Compound	Space group	Functional	Product of resistivity and electron mean free path along the least favourable axis [×10⁻¹⁶ Ω m²]
BaIn2Ga	Amm2, No. 38	r2SCAN	29.7
Ti2Ta2Mo3	C2/m	r2SCAN	11.8
HfPdAs	I4/mmm	r2SCAN	21.2
HfZr2Fe4As4	Pm, No. 6	r2SCAN	131